Calculated properties

With r2SCAN ΔSCF, we obtain for an Al atom (bonded to 4 O at 1.79 to 2.08 Å; 1.9 Å from the defect's centre; 2.9 Å into the amorphous Al2O3 from the electrode's outer plane) at an O vacancy (3.7 Å into the amorphous Al2O3 from the electrode's outer plane) in a stack of amorphous Al2O3 between Mo(110) electrodes with 6.2 more O per nm² (remark: atoms' shifts narrowly missed their lab check; one small model of the interface; the stack has a lower, rebuilt form; a final state screened by an electron from the metal, up to 1 eV under the poorly screened one; the oxide's binding energies are probably too high) an Al 2p core-electron binding energy (CEBE) from the Fermi level, with one-line calibration to experiment of 75.09 eV.